crystal	symmetry	method	remark	result
orthorhombic Al1 Li2 Pt5 (1 0 1)	Immm	DFT-r2SCAN	-	surface energy 1.50 J/m2
tetragonal Al1 As3 Mn3	I-4m2	r2SCAN+rVV10	the magnetic order is undecided	net spin moment 0.18 μB per atom